Compound  Symmetry  System  Theory  Result
C₆H₈N₁₀O₁₀  No. 2  +1% biaxial strain in the (001) plane  r2SCAN+D3(BJ)  strain energy per atom 0.193 meV/atom; ⟨σ∥⟩ (tension positive) 0.316 GPa
Mg₂CdBN₃  No. 194  -  PBEsol  bulk modulus K 105 GPa
copper(I) dicyanamide  No. 62  -  PBEsol  atomic volume 13.9 Å³ per atom
Na₄In₄As₃P  No. 1  -  r2SCAN+SOC  orientationally averaged effective hole mass (harmonic average) 0.475 m_e
Nb2PtSi2  Immm  -  OFR2  theoretical band gap 0.00 eV
Cr₂TaMoC₄  No. 25  -  r2SCAN  theoretical band gap 0.00 eV
K₅CuO₂Te  No. 123  -  MACE-MPA-0 (machine-learned potential)  single-crystal elastic constant C44 4.60 GPa; Hill-averaged Poisson ratio 0.330; polycrystalline P-wave velocity 3.648 km s⁻¹; transverse elastic wave velocity in the polycrystal 1.837 km s⁻¹; Debye temperature from elastic wave velocities 198.5 K
LaPdAs  P-6m2  -  sX-LDA  N(E) within ~0.2 eV of EF 0.242 states/eV per atom; mean magnitude of the group velocity on the Fermi surface 3.719 10⁵ m/s
SrGaTaO₅  No. 15  -  PBEsol  me* 0.66 m_e
TaMo₆Cr  No. 12  C2/m order  MACE-MPA-0 (machine-learned potential)  heat of formation 0.00 eV/atom
Cu₃Pt₉Al₄  No. 38  -  PBEsol  theoretical band gap 0.00 eV
C₁₈H₁₀F₃NO₆S₄  No. 2  -  PBE0  theoretical band gap 2.49 eV